Simulation summary

0.25 ML O(hcp)/Ru(0001)-(2×2), surface Ru atom (bonded to 9 Ru, and to C of the adsorbate; 1.2 Å below the adsorbate-free surface's top heavy atom) beside intact adsorbed HCHO, at a coverage of 0.99/nm² / RPBE ΔSCF on r2SCAN+rVV10 geometries / ruthenium 3d5/2 electron binding energy below the Fermi level after calibration against a single experimental peak: 279.52 eV / ΔBE(Ru 3d5/2) vs. the substrate peak: -0.47 eV